Simulation summary

With HSE06, we obtain for SrPb3F8 [I4/mmm] a computed E_gap of 5.97 eV.